First-principles data

PBEsol on HSE06 geometries gives interstitial O (charge -2; 0.3 Å into the amorphous Al2O3 from the interface; nearest its centre are O at 0.0 Å, Al at 1.8 Å and Al at 1.8 Å) in a stack of a-Al$_{2}$O$_{3}$-coated a-InGaZn$_{4}$O$_{7}$ (remark: atoms' shifts narrowly missed their lab check; one small model of the interface; includes a wider rearrangement of the stack; atoms move off their sites) an initial-state Al 2p core-level shift (CLS) in binding energy due to the defect for a single atom at 1.8 Å from its centre (lower in value of 2 inequivalent sites there) of -1.33 eV, a defect-induced ΔE$_{B}$(Al 2p) (initial state, one atom 1.8 Å from the defect center, higher of 2 distinct values there) of -0.37 eV, a defect-induced In 3d BE shift in the initial-state approximation (one atom, 2.1 Å from the defect center) of -0.26 eV, an initial-state O 1s core-level shift (CLS) in binding energy due to the defect for a single atom at 2.7 Å from its centre (lower in value of 2 inequivalent sites there) of -1.81 eV, a defect-induced ΔE$_{B}$(O 1s) (initial state, one atom 2.7 Å from the defect center, higher of 2 distinct values there) of -0.21 eV and a defect-induced O 1s BE shift in the initial-state approximation (one atom, 2.8 Å from the defect center) of -0.26 eV.